Calculated properties

When a freestanding sheet of TiSSe (P6_3mc) (layer number N = 1) is calculated with r2SCAN+rVV10, the electron affinity is 5.73 eV.
We ran optB88-vdW on a freestanding sheet of In3GaSe4 (Pm) (layer number N = 1) (remark: doubtful) and found that its electron affinity is 4.73 eV.
We ran rSCAN on a freestanding sheet of Bi2Sb4Te5Se4 (remark: doubtful) and found that its electron affinity is 4.74 eV.
When a freestanding sheet of SnGeSe2 (Pmc2_1) (3L) is calculated with LDA (remark: doubtful), the electron affinity is 4.36 eV.
We ran GGA-PBE on a (100)-oriented CaSrO4 surface (I422) (7.3 Å thick film) and found that its electron affinity is 1.34 eV.
We ran GGA-PBE on a (11-20)-oriented InAlSb2 surface (R3m) (9.1 Å thick film) and found that its electron affinity is 3.88 eV.
When a (010) surface slab of InGaN2 (~12 Å thick, indexed on the ordered crystal's axes) is calculated with rSCAN, the electron affinity is 4.52 eV.
When a sheet of AlGaPBr is calculated with GGA-PBEsol, the electron affinity is 4.93 eV.
We ran HSE06@PBE on a (10-10) film of LiCl (about 14 Å thick) and found that its electron affinity is 1.48 eV.
When a (110)-oriented ScInN2 surface (P4/mmm) (9.1 Å thick film) is calculated with GGA-PBE, the electron affinity is 3.64 eV.
We ran HSEsol on a freestanding sheet of HfZrSeSO4 (remark: doubtful) and found that its electron affinity is 3.93 eV.
When the (100) surface of SnSiO4 (P-421m) (6.8 Å film) is calculated with GGA-PBE, the electron affinity is 5.69 eV.
When a (001)-oriented CaZnF4 surface (I4_1/a) (5.5 Å thick film) is calculated with r²SCAN, the electron affinity is 2.68 eV.
We ran r2SCAN+D4 on a freestanding sheet of BiAlS3 (P3m1) (3L) (remark: doubtful) and found that its electron affinity is 3.36 eV.
We ran PBE+D3(BJ) on a freestanding sheet of WSSe (P-3m1) (layer number N = 1) (remark: doubtful) and found that its electron affinity is 3.24 eV.
When a (11-20)-oriented MgCdZn3S5 surface (R3m) (5.8 Å thick film) is calculated with LDA, the electron affinity is 3.82 eV.